First-principles data

face-centered cubic Pt (111)/orthorhombic BeSiN₂ (100) contact
functional: r2SCAN+rVV10 with HSE06 band edges
remark: this method failed a lab check: a barrier's change between two metals on one substrate
n-SBH: 4.06 eV
p-SBH: 2.44 eV

InGaAs₂ (001) covered by Ba
functional: r2SCAN with HSE06 band edges
remark: this method failed a lab check: a barrier's change between two contacts on one III–V crystal; this method failed a lab check: a barrier's change between two nitrides or other such compounds on Si or Ge
n-SBH: -0.0609 eV
p-SBH: 0.580 eV

cubic LaTe (100)/trigonal Sm₂O₂S (0001) contact
functional: r2SCAN+rVV10 with HSE06 band edges
remark: this method failed a lab check: a barrier's change between two metals on one substrate; 4f levels left out
n-SBH: 0.654 eV
p-SBH: 3.28 eV

Mo (110) coating on SrO (001)
functional: r2SCAN+rVV10 with HSE06 band edges
n-SBH: 1.29 eV

Fm-3m Pt(100) on R-3c AlF3(11-20), fit 3
functional: r2SCAN+rVV10 with HSE06 band edges
remark: this method failed a lab check: a barrier's change between two metals on one substrate
n-SBH: 2.58 eV
p-SBH: 8.16 eV

CoAl (110) coating on SrF₂ (111)
functional: r2SCAN+rVV10 with HSE06 band edges
n-SBH: 3.18 eV

cubic TiW (111) [bcc (111)]/rhombohedral RbHoS₂ (101̄4) contact
functional: r2SCAN+rVV10 with HSE06 band edges
remark: this method failed a lab check: a barrier's change between two metals on one substrate; 4f levels left out
n-SBH: 0.610 eV
p-SBH: 2.55 eV

V (110) coating on YF₃ (001)
functional: r2SCAN+rVV10 with HSE06 band edges
n-SBH: 3.53 eV